When SrCdO2 (space group P3121) is calculated with r2SCAN meta-GGA, the lowest optical phonon at the zone centre (negative if imaginary) is 16.02 cm⁻¹, the mean electronic relative permittivity is 3.949 and the long-wavelength refractive index (mean over directions) is 1.987. When Tl2Fr2I3Br (space group Pm, no. 6) (+2% uniaxial strain along [001], other dimensions held) is calculated with GGA-PBEsol, the lowest optical phonon at the zone centre (negative if imaginary) is 14.14 cm⁻¹.